First-principles data

Q: What does r²SCAN give for a Ga atom (bonded to 5 O; 3.92 Å from the defect) at an O vacancy (charge 0; the missing O was bonded to 1 Ga and 2 Zn; nearest metals Ga at 1.5 Å, Zn at 1.5 Å, Zn at 2.2 Å, Ga at 3.2 Å and Ga at 3.6 Å) in amorphous-phase InGaZnO₄ (remark: such values missed their lab check; a learned potential made the glass)?
A: The quadrupole coupling C_Q of ⁷¹Ga is 21.0 MHz and the field-gradient asymmetry η is 0.62.